Simulation summary

orthorhombic silicon disulfide; HSE06@PBE; calculated direct band gap: 4.119 eV
ordered Mg₀.₅Zn₀.₅Se in Cm, under biaxial strain of -1.6% in the (100) plane; PET-MAD-S 1.6 (machine-learned potential); energy relative to the unstrained structure: 3.460 meV per atom; average in-plane stress (tensile positive): -1.429 GPa